formula; space group; system; theory; remark; bulk resistivity at room temperature [micro-ohm cm]
ordered W₀.₅Mo₀.₅N; P3m1; -; PBEsol; -; 55.7
TiHf₂N₂; R3m; with the lattice vectors of Hf₂ZrN₂; r²SCAN; doubtful; 202.2
In₂Sc₆O; Fm-3m; -; r²SCAN; -; 64.4
Zr₂CSb; P6₃/mmc; -; r²SCAN; -; 27.6
Pd₂P; Fm-3m; -; PBEsol; -; 22.1
InMoTaC; P-3m1; -; r²SCAN; -; 43.8
GaAg₃Ca₂; Cm; -; PBEsol; -; 28.2
TiNbMoSi; P4mm; -; r²SCAN; -; 35.3
AlCuV₂; P4/mmm; -; r²SCAN; -; 19.2
Lu₂SiSe; P4/mmm; -; r²SCAN; -; 18.8
GaNiTi; I4mm; -; PBEsol; -; 49.2
Zn₂CuZr; F-43m; with the lattice vectors of ZrAuZn₂; PBEsol; doubtful; 28.7
IrSrSi; P4/nmm; -; r²SCAN; -; 23.0
CoRuCaSi₂; I-4m2; -; r²SCAN; -; 24.2
NiCoB₂; Pmn2₁; -; PBEsol; -; 19.8
Ni₃Pd₃GeSi₂; P-6; -; r²SCAN; -; 18.3